First-principles data

| compound | symmetry | case | functional | remark | result |
|---|---|---|---|---|---|
| splitting of surface-bound SiHCl₃ into adsorbed SiHCl₂ and one chlorine adatom on the silicon-terminated (112) face of tetragonal MoSi₂ precovered with 19.4 molybdenum atoms per square nanometer | - | cell cross-section 1.24 nm^2 | harmonic transition-state theory on optB88-vdW//rev-vdW-DF2 | the same calculation in rev-vdW-DF2 missed its lab check on clean surfaces' barriers; the surface itself rearranges; the layer rearranges into a lower form than its reference; a pose with a barely broken bond is lower; an adsorbed state may be short-lived; no saddle was found on the path; further bonds break past the saddle | log10 of the backward rate constant in s⁻¹ (300 °C, per site at unit coverages) -17.6 |
| amorphous InGaZnO_x (In/Ga/Zn molar ratio 3/1/2) | - | Zn atom (neighbours O at 1.95, 1.96 and 2.03 Å; H at 1.63 Å; nearest metal Ga at 2.90 Å; 1.63 Å from the defect) at an O vacancy holding one H (charge -1; as H on metal; the missing O was bonded to 1 In and 2 Zn; nearest metals Zn at 1.8 Å, Zn at 2.0 Å, In at 2.1 Å, In at 3.3 Å and Ga at 3.4 Å) | r2SCAN ΔSCF | not checked against measurements; a learned potential made the glass; it may ionize in a larger cell; metals trap two of the electrons, and in HSE06 such forms are almost never as stable as charge +1; without the cell's charged background, about 0.2 eV higher per unit of positive charge | core-level Zn 2p binding-energy shift (relative to its element's mean in the defect-free film) 0.46 eV |
| Al(C₂H₅)₂F(a) → Al(C₂H₅)₂(a) + F(a) on RuAl(110)-Al/Ru | - | - | harmonic transition-state theory on RPBE//rev-vdW-DF2 | - | log10 of the forward rate constant in s⁻¹ (200 °C) 8.5; log10 of the forward rate constant in s⁻¹ (300 °C) 9.3; log10 of the forward rate constant in s⁻¹ (400 °C) 9.9; log10 of the backward rate constant in s⁻¹ (300 °C, per site at unit coverages) 12.5; log10 of the reaction probability per collision from the gas (300 °C) -4.3 |
| uncovered (0001) face of ruthenium | - | band of the antisymmetric C-H stretch of CH3 bonded to Al (2 modes per cell) at the reacting site after the step AlMe2(OiPr) → AlMe(OiPr)* + Me*, supercell cross-section 1.0 nm² | r2SCAN+rVV10 | such values missed their lab check in r2SCAN+rVV10; the product may have lower forms | harmonic wavenumber of the band's lowest mode 3077 cm-1; harmonic wavenumber of the band's highest mode 3088 cm-1 |
| CF4 adsorbed on Pt(111) | - | - | r2SCAN+rVV10//rev-vdW-DF2 | the same calculation in rev-vdW-DF2 missed its lab check | adsorption energy (negative if bound) -0.26 eV; formation energy (against HF(g), CH4(g) and H2(g)) 2.27 eV |
| amorphous InGaZnO_x (In/Ga/Zn molar ratio 3/2/1) | - | O atom (bonded to 3 In, 1 Ga and 1 Zn; 3.91 Å from the defect) at interstitial H (charge +1; as a hydroxyl; nearest metals Zn at 2.3 Å, Ga at 2.4 Å, In at 2.6 Å, Ga at 3.0 Å and In at 3.0 Å) | LAK on r2SCAN geometries | such values missed their lab check; a learned potential made the glass | quadrupole coupling C_Q of ¹⁷O -2.72 MHz |
| bare zinc-blende ZnS(110) | - | Cl atom (bonded to Mo; one of 2 alike) of intact adsorbed MoO2Cl2, 0.82 nm⁻² coverage | r2SCAN on r2SCAN+rVV10 geometries | less sure, as electrons probably drifted into a level that the hole pulls down | Bader charge of Cl (with the core hole, counting its charge) 0.09 e; adsorbate's gain of Bader electrons with the core hole (which overstates the charge transfer) 0.33 |
| rutile TiO₂ | - | complex formed by a Mg substitutional on Ti and an O vacancy (Mg_Ti–V_O), charge -1, spin 1/2, about C1 symmetry, nucleus: O with 3 Ti at 1.88 to 2.04 Å, 2.04 Å from the atom with the most spin, mean of 2 alike | HSE06 | - | isotropic ¹⁷O hyperfine coupling a 5.25 MHz; axial ¹⁷O hyperfine coupling b (A∥ = a + 2b) -2.38 MHz; net spin on the atom (in its Voronoi cell) 0.015 electrons; net s spin on the atom (in its PAW sphere) -0.001 electrons; net p spin on the atom (in its PAW sphere) -0.006 electrons |
| monoclinic HfO2 | P21/c | C on O's site next to La on Hf's site, charge -2, spin 1/2, on the O site with 4 Hf at a mean 2.20 Å, about C1 symmetry, nucleus: C with 3 Hf at 2.15 to 2.20 Å and 1 La at 2.37 Å, part of the defect and with the most spin | HSE06 | - | principal ¹³C hyperfine value (smallest in size) -23.3 MHz; principal ¹³C hyperfine value (middle in size) -24.4 MHz; principal ¹³C hyperfine value (largest in size) 155 MHz; core-polarization part of the isotropic ¹³C hyperfine coupling -69.5 MHz |
| amorphous Si₂N₂O surface with 1.7 NH₂/nm², 3.4 OH/nm² and 3.4 NH/nm² | - | etch step (*NH)2(*O)Si(OH) + HF(g) → (*NH)2(*O)SiF + H2O(g) (HF replacing OH), at the silicon atom that originally has 1.62 and 1.66 Å Si-O bonds and 1.70 and 1.73 Å Si-N bonds, losing the 1.62 Å bond, 1.18 nm² per cell | rev-vdW-DF2//r2SCAN+rVV10 | r2SCAN+rVV10 missed its lab check on barriers; its edge-sharing tetrahedra may be unusually reactive; one patch of a glass that a learned potential made; one site of one small amorphous model; the surface is metastable, as it has a lower form | activation barrier (from the adsorbed state) 1.43 eV |
| Ru/Au(100), single adatom at a close-packed step | - | - | transition-state theory on RPBE with r2SCAN+rVV10's prefactor | the same calculation in r2SCAN+rVV10 missed its lab check on barriers; the adatom is metastable, as it's lower once it enters or rearranges the surface | rate per path of descending the step by a hop (25 °C) 1.3e-08 s⁻¹; rate per path of descending the step by a hop (100 °C) 0.00017 s⁻¹; rate per path of descending the step by a hop (250 °C) 8.8 s⁻¹; rate per path of descending the step by a hop (400 °C) 3600 s⁻¹ |
| aqueous conversion of [Sn(NH2OH)(OH)(H2O)2]⁺ (distorted seesaw, singlet, ligand bound by 1 O on N, protonated at amine N) to [Sn(NH2OH)(OH)(H2O)]⁺ (trigonal pyramidal, singlet, ligand bound by 1 O on N, protonated at amine N) | - | balanced by liquid water; ligand, in any protonation state: hydroxylamine | ωB97M-V/SMD//B3LYP-D4 with no outer waters | not checked against measurements | standard Gibbs energy change at 25 °C -3.8 kJ/mol |